DFT results

pristine (111) facet of Pd, ordered monolayer of the phosphonic acid C10H6F17O3P (R-PO(OH)2 → RPO3H* + ½ H2, R = 1H,1H,2H,2H-perfluorodecyl) | optB88-vdW on rev-vdW-DF2 geometries (remark: not checked against measurements; r2SCAN+rVV10's magnetism here may be an artefact; a small difference, which magnifies errors) | differential reaction energy per molecule from 3.05 to 3.81 molecules/nm² (negative = favorable) -2.2 eV
bare monoclinic ZrO2(001), ordered monolayer of the alcohol C18H38O (R-OH → RO* + H*, R = octadecyl, H* on a surface anion) | optB88-vdW on rev-vdW-DF2 geometries (remark: not checked against measurements; the surface may rebuild to a lower form; a small difference, which magnifies errors) | differential reaction energy per molecule from 2.48 to 3.73 molecules/nm² (negative = favorable) -4.1 eV
pristine (111) facet of Ir, ordered monolayer of the phosphonic acid C18H39O3P (R-PO(OH)2 → RPO3H* + ½ H2, R = octadecyl) | BEEF-vdW on rev-vdW-DF2 geometries (remark: not checked against measurements; a thicker slab probably binds a little more strongly; a small difference, which magnifies errors; at one density or more, a proton has passed between the heads, so the equation gives their average form) | differential reaction energy per molecule from 3.93 to 4.49 molecules/nm² (negative = favorable) -1.3 eV | differential reaction energy per molecule from 4.49 to 5.24 molecules/nm² (negative = favorable) -2.2 eV
hydroxylated rutile SnO2(110), with 4.7 terminal OH and 4.7 bridging OH per nm², ordered monolayer of the silanetriol C12H28O3Si (O-H* + R-Si(OH)3 → O-Si(OH)2R* + H2O, R = dodecyl) | optB88-vdW on rev-vdW-DF2 geometries (remark: not checked against measurements; sensitive to the slab's thickness; the silanes aren't cross-linked; a small difference, which magnifies errors; at one density or more, includes a rearrangement of the surface) | differential reaction energy per molecule from 3.11 to 4.66 molecules/nm² (negative = favorable) -1.1 eV
pristine (110) facet of Cu, ordered monolayer of the thiol C12H26S (R-SH → RS* + ½ H2, R = dodecyl) | optB88-vdW on rev-vdW-DF2 geometries (remark: not checked against measurements; without the metal adatoms that real thiolates bind; a thicker slab binds a little more weakly; a small difference, which magnifies errors) | differential reaction energy per molecule from 3.72 to 4.46 molecules/nm² (negative = favorable) -3.4 eV | differential reaction energy per molecule from 4.46 to 5.58 molecules/nm² (negative = favorable) -2.9 eV
adsorbate-free rutile-type TiO2(110), ordered monolayer of C6H6O (R-OH → RO* + H*, R = phenyl, H* on a surface anion) | optB88-vdW on rev-vdW-DF2 geometries (remark: not checked against measurements; sensitive to the slab's thickness; a small difference, which magnifies errors) | differential reaction energy per molecule from 2.61 to 3.49 molecules/nm² (negative = favorable) -1.5 eV
bare MgO(100), ordered monolayer of the sulfonic acid C8H18O3S (R-SO3H → RSO3* + H*, R = octyl, H* on a surface anion) | r²SCAN+rVV10 on rev-vdW-DF2 geometries (remark: not checked against measurements; a small difference, which magnifies errors) | differential reaction energy per molecule from 3.25 to 3.79 molecules/nm² (negative = favorable) -0.8 eV | differential reaction energy per molecule from 3.79 to 4.55 molecules/nm² (negative = favorable) -4.1 eV
(110)-oriented silicon passivated with one hydrogen atom on each topmost atom, ordered monolayer of the alkene C12H7F17 (Si-H* + R-CH=CH2 → Si-CH2CH2R*, R = 1H,1H,2H,2H-perfluorodecyl) | rev-vdW-DF2 (remark: not checked against measurements; a small difference, which magnifies errors) | differential reaction energy per molecule from 2.39 to 3.19 molecules/nm² (negative = favorable) -2.1 eV
adsorbate-free rutile-type GeO2(110), ordered monolayer of the thiol C8H18S (R-SH → RS* + H*, R = octyl, H* on a surface anion) | BEEF-vdW on rev-vdW-DF2 geometries (remark: not checked against measurements; sensitive to the slab's thickness; a small difference, which magnifies errors) | differential reaction energy per molecule from 2.80 to 3.74 molecules/nm² (negative = favorable) 0.0 eV
4H-SiC(0001), with one OH on each top Si atom, ordered monolayer of the aminosilane C16H37NSi (O-H* + R-SiMe2(NMe2) → O-SiMe2R* + HNMe2, R = dodecyl) | rev-vdW-DF2 (remark: not checked against measurements; on the hexagonally stacked one of this polytype's two terraces; a small difference, which magnifies errors; at one density or more, the reference surface relaxed to a lower form) | differential reaction energy per molecule from 2.44 to 3.05 molecules/nm² (negative = favorable) -0.7 eV
bare α-Al2O3(1-102), ordered monolayer of the thiol C8H18S (R-SH → RS* + H*, R = octyl, H* on a surface anion) | r²SCAN+rVV10 on rev-vdW-DF2 geometries (remark: not checked against measurements; a small difference, which magnifies errors) | differential reaction energy per molecule from 2.74 to 4.11 molecules/nm² (negative = favorable) -2.5 eV
bare Ta(110), ordered monolayer of the carboxylic acid C7HF5O2 (R-COOH → RCOO* + ½ H2, R = pentafluorophenyl) | r²SCAN+rVV10 on rev-vdW-DF2 geometries (remark: not checked against measurements; a small difference, which magnifies errors; at one density or more, a carboxylate has bent over, and binds through its carbon too) | differential reaction energy per molecule from 3.26 to 3.72 molecules/nm² (negative = favorable) -2.3 eV | differential reaction energy per molecule from 3.72 to 4.35 molecules/nm² (negative = favorable) -4.0 eV